DFT results

1. bare InAs(110), etch step *AsH + HF(g) → F (on 1 In) + *AsH-H (HF splitting its H-F bond; once the site has reacted with 1 HF), 1.57 nm² cell: r2SCAN+rVV10 (remark: the saddle covers only a later part of the step; charges from the smooth valence density) transition-state Bader charge q of the reacting indium atom 1.23 e, transition-state Bader charge q of the reacting arsenic atom -0.14 e, transition-state Bader charge q of the reacting fluorine atom -0.72 e, transition-state Bader charge q of the reacting hydrogen atom 0.20 e
2. wurtzite aluminum nitride, Si–Si complex (Si_Al–Si_Al), charge 0, C1 but nearly Cs symmetry, local vibrational mode: the 2nd highest of 2, mostly of atoms other than the defect's Si and Si, in a phonon gap: RPBE at r2SCAN's lattice (remark: its lab check passed, but had no case like this) harmonic frequency ω 601 cm^-1